Formula & Symmetry & Case & Theory & Remark & Workfunction [eV] \\
\hline
RhAg8 & I4/mmm & (001) surface, 6.1 Å film & PBEsol & doubtful & 4.6 \\
CrPd$_2$O$_6$ & #12 & 2D slab, 3 layers & N12 & - & 7.3 \\
Ba2ZnIn & Fm-3m & (110) surface, 14.5 Å film & TASK & - & 2.0 \\
Zr$_3$VIn$_2$C$_2$ & #156 & (11-20) surface plane, 4.9 Å film & r²SCAN+D3(BJ)-ATM & - & 3.5 \\
MoCo$_3$Al$_2$ & #123 & (101) surface plane, 7.9 Å film & PBEsol & - & 4.2 \\
Pd$_2$NiTe$_6$ & #12 & (010) surface plane, 4.0 Å film & r2SCAN & - & 5.0 \\
Ir$_7$Rh$_2$ & #162 & (0001) surface plane, 13.2 Å film & PBEsol & - & 5.6 \\
MgY$_2$ & #63 & (001) surface plane, 8.1 Å film & PBEsol & - & 3.5 \\